Calculated properties

According to PBEsol, Cd substituting for Pd (site 4 of 4) in Nb2Pd9In [P4/mmm] (1 in 18) has a substitution energy of 1.30 eV. According to SevenNet-0 (machine-learned potential), Zn incorporated on the Mg sublattice (Zn_{Mg}) in CaTi2O4-type magnesium aluminate (substitution level 1/6) has a substitution energy of 2.87 eV. At the r²SCAN level, Ti incorporated on the Mo sublattice (Ti_{Mo}) in Hf2MoZn2 [Cmmm, orthorhombic] (substitution level 1/7) shows a substitution energy of -0.04 eV. At the SevenNet-l3i5 (machine-learned potential) level, Y incorporated on the Sb sublattice (Y_{Sb}) in Sb2SnTe4 [R-3m, rhombohedral] (substitution level 1/8) (remark: doubtful: it includes the strain energy of another functional's geometry) shows a substitution energy of -3.01 eV. At the PBEsol+D3 level, Se substituting for Si in stishovite (SiO2) [P42/mnm] (1 in 8) (remark: doubtful: it includes the strain energy of another functional's geometry) shows a substitution energy of 9.34 eV. At the r²SCAN level, Te incorporated on the Cu sublattice (Te_{Cu}) in infinite-layer CaCuO2 (substitution level 1/8) (remark: doubtful) shows a substitution energy of 1.13 eV. According to SevenNet-0 (machine-learned potential), Co substituting for In in chalcopyrite CuInSe2 [I-42d] (1 in 10) has a substitution energy of 1.38 eV. According to SevenNet-l3i5 (machine-learned potential), Br incorporated on the S sublattice (Br_{S}) (site 2 of 2) in AgS2Y [P2_12_12_1, orthorhombic] (substitution level 1/16) has a substitution energy of 0.04 eV. According to HSE06, N incorporated on the O sublattice (N_{O}) in GeOSc [P4/nmm, tetragonal] (substitution level 1/8) (remark: doubtful) has a substitution energy of 3.81 eV. At the HSE06 level, Sn incorporated on the Zr sublattice (Sn_{Zr}) (next to 2 N and 2 O) in N3O2Zr8 [C2/m, monoclinic] (substitution level 1/16) shows a substitution energy of 2.54 eV. According to r2SCAN+SOC, B on the Zn site in ordered Hg0.5Zn0.5Se [P-4m2] (sublattice concentration 1/8) (remark: doubtful: it includes the strain energy of another functional's geometry) has a substitution energy of 3.18 eV. At the HSE06 level, Co incorporated on the Ga sublattice (Co_{Ga}) in spinel zinc gallate [Fd-3m, cubic] (substitution level 1/8) (remark: doubtful: it includes the strain energy of another functional's geometry) shows a substitution energy of 1.40 eV. At the r2SCAN+SOC level, Zr substituting for Sr in beta-SrSi2 [I41/amd] (1 in 10) shows a substitution energy of 0.83 eV. According to HSE06, Pd incorporated on the Cu sublattice (Pd_{Cu}) in Al7Ca3Cu2 [C2/m, monoclinic] (substitution level 1/6) has a substitution energy of -1.58 eV. According to r²SCAN, Hf incorporated on the Ta sublattice (Hf_{Ta}) in CuIr2Ta [P4/mmm, tetragonal] (substitution level 1/8) (remark: doubtful) has a substitution energy of -1.12 eV. According to LDA, Ir incorporated on the Zn sublattice (Ir_{Zn}) (site 2 of 2) in α-zinc orthovanadate (substitution level 1/6) (remark: doubtful: it includes the strain energy of another functional's geometry) has a substitution energy of 3.51 eV. According to r2SCAN+D3(BJ)-ATM+SOC, Al incorporated on the Zn sublattice (Al_{Zn}) in CaScZn4 [F-43m, cubic] (substitution level 1/16) has a substitution energy of -0.19 eV. According to mBEEF, vanadium incorporated on the Te sublattice in tellurium trioxide [P6_322, hexagonal] (substitution level 1/12) (remark: doubtful: it includes the strain energy of another functional's geometry) has a substitution energy of -2.82 eV. According to HSE06, Se incorporated on the Bi sublattice (Se_{Bi}) (8-fold site) in Ba2Bi2Zn [Cmc2_1, orthorhombic] (substitution level 1/12) (remark: doubtful) has a substitution energy of -1.63 eV. According to BLYP, Ru incorporated on the Zr sublattice (Ru_{Zr}) in AlB2-type zirconium diboride (substitution level 1/8) (remark: doubtful: it includes the strain energy of another functional's geometry) has a substitution energy of 3.72 eV. According to r²SCAN, Zr substituting for Hg in zinc-blende HgSe [F-43m] (1 in 16) (remark: doubtful) has a substitution energy of -1.56 eV. At the HSE06 level, Zn substituting for Al in Ni5Al2Ge [C2/m] (1 in 8) shows a substitution energy of 0.80 eV. At the r2SCAN+rVV10+SOC level, Pb incorporated on the Zn sublattice (Pb_{Zn}) in LiNbO3-type zinc metatitanate [R3c, rhombohedral] (substitution level 1/8) shows a substitution energy of 2.51 eV. At the LDA level, Ge incorporated on the B sublattice (Ge_{B}) in AlBN2 [P3m1, trigonal] (substitution level 1/9) (remark: doubtful: it includes the strain energy of another functional's geometry) shows a substitution energy of 2.80 eV.